Computed values

crystal & case & functional & remark & result \\
\hline
amorphous Hf2Si2O5N2 & reaction Hf-O + NH3 → Hf-NH2 + H-O of one molecule with one Hf-O bond, at one 2.24 Å bond picked for a low transition state, with the attacked Hf bonded to 6 O, and the leaving O to 1 Si and 2 Hf at angles of 98° and 142° to the bond & transition-state theory on r²SCAN+rVV10 & not checked against measurements; a learned potential made the glass; other bonds change too; the search is unsure in glasses with a metal; includes a lasting rearrangement of the glass; no tunnelling or back reaction & log10 of the reaction rate per bond in s⁻¹ at 400 °C, in equilibrium with the gas at 1 bar 7.0; log10 of the reaction rate per bond in s⁻¹ at 900 °C, in equilibrium with the gas at 1 bar 6.0 \\
non-crystalline Si$_2$N$_2$O & reaction Si-N + CH3OH → Si-OCH3 + H-N of one molecule with one Si-N bond, at one 1.69 Å bond picked as typical, with the attacked Si bonded to 1 O and 3 N, and the leaving N to 3 Si at angles of 90° and 156° to the bond & transition-state theory on r²SCAN+rVV10 & not checked against measurements; a learned potential made the glass; other bonds change too; the attacked bond doesn't fully break; no tunnelling or back reaction & log10 of the reaction rate per bond in s⁻¹ at 400 °C, in equilibrium with the gas at 1 bar -21.7; log10 of the reaction rate per bond in s⁻¹ at 900 °C, in equilibrium with the gas at 1 bar -11.2 \\
non-crystalline SnO$_2$ & reaction Sn-O + CH3OH → Sn-OCH3 + H-O of one molecule with one Sn-O bond, at one 1.92 Å bond picked for a low transition state, with the attacked Sn bonded to 6 O, and the leaving O to 2 Sn at an angle of 140° to the bond & transition-state theory on r²SCAN+rVV10 & not checked against measurements; a learned potential made the glass; other bonds change too; the search is unsure in glasses with a metal; rough, as the saddle's unstable mode wasn't resolved; the attacked bond doesn't fully break; no tunnelling or back reaction & log10 of the reaction rate per bond in s⁻¹ at 400 °C, in equilibrium with the gas at 1 bar -6.6; log10 of the reaction rate per bond in s⁻¹ at 900 °C, in equilibrium with the gas at 1 bar -2.8 \\
hydrogenated amorphous Si network (H$_{12}$Si$_{108}$) in which 10% of the atoms are H & reaction Si-H + H2S → Si-SH + H2 of one molecule with one Si-H bond, at one 1.5 Å bond picked for a low transition state, with the attacked Si bonded to 1 H and 3 Si, and the leaving H to 1 Si & transition-state theory on r²SCAN+rVV10 & not checked against measurements; a learned potential made the glass; other bonds change too; some cells of the glass have a lower form; may be several orders of magnitude too high; the highest of 3 saddles; a higher saddle may lie on the way; the gap nearly closes, so one determinant may be unreliable; no tunnelling or back reaction & log10 of the reaction rate per bond in s⁻¹ at 25 °C, in equilibrium with the gas at 1 bar -7.3 \\
non-crystalline ZrSiO$_4$ & reaction Si-O + NH3 → Si-NH2 + H-O of one molecule with one Si-O bond, at one 1.68 Å bond picked as typical, with the attacked Si bonded to 4 O, and the leaving O to 2 Si and 1 Zr at angles of 87° and 123° to the bond & transition-state theory on r²SCAN+rVV10 & not checked against measurements; a learned potential made the glass; other bonds change too; the search is unsure in glasses with a metal; the highest of 3 saddles; rough, as the saddle's unstable mode wasn't resolved; a higher saddle may lie on the way; no tunnelling or back reaction & log10 of the reaction rate per bond in s⁻¹ at 400 °C, in equilibrium with the gas at 1 bar -13.1; log10 of the reaction rate per bond in s⁻¹ at 900 °C, in equilibrium with the gas at 1 bar -5.5 \\
borosilicate glass with four B to 15 Si (modelled as Si30B8O72) & reaction Si-O + NH3 → Si-NH2 + H-O of one molecule with one Si-O bond, at one 1.61 Å bond picked as typical, with the attacked Si bonded to 4 O, and the leaving O to 2 Si at an angle of 153° to the bond & transition-state theory on r²SCAN+rVV10 & not checked against measurements; the glass is a bond-switching model; other bonds change too; may be several orders of magnitude too high; no tunnelling or back reaction & log10 of the reaction rate per bond in s⁻¹ at 25 °C, in equilibrium with the gas at 1 bar -23.2 \\
amorphous ZnSnO3 & reaction Sn-O + NH3 → Sn-NH2 + H-O of one molecule with one Sn-O bond, at one 1.96 Å bond picked for a low transition state, with the attacked Sn bonded to 5 O, and the leaving O to 1 Sn and 2 Zn at angles of 110° and 112° to the bond & transition-state theory on r²SCAN+rVV10 & not checked against measurements; a learned potential made the glass; other bonds change too; the search is unsure in glasses with a metal; rough, as the saddle's unstable mode wasn't resolved; the attacked bond doesn't fully break; includes a lasting rearrangement of the glass; a higher saddle may lie on the way; no tunnelling or back reaction & log10 of the reaction rate per bond in s⁻¹ at 400 °C, in equilibrium with the gas at 1 bar -3.7; log10 of the reaction rate per bond in s⁻¹ at 900 °C, in equilibrium with the gas at 1 bar -0.3 \\
non-crystalline HfSiO$_4$ & reaction Si-O + H2S → Si-SH + H-O of one molecule with one Si-O bond, at one 1.61 Å bond picked for a low transition state and for a low product, with the attacked Si bonded to 4 O, and the leaving O to 1 Si and 1 Hf at an angle of 137° to the bond & transition-state theory on r²SCAN+rVV10 & not checked against measurements; a learned potential made the glass; other bonds change too; the search is unsure in glasses with a metal; the highest of 2 saddles; the attacked bond doesn't fully break; a higher saddle may lie on the way; no tunnelling or back reaction & log10 of the reaction rate per bond in s⁻¹ at 400 °C, in equilibrium with the gas at 1 bar 3.8; log10 of the reaction rate per bond in s⁻¹ at 900 °C, in equilibrium with the gas at 1 bar 4.3 \\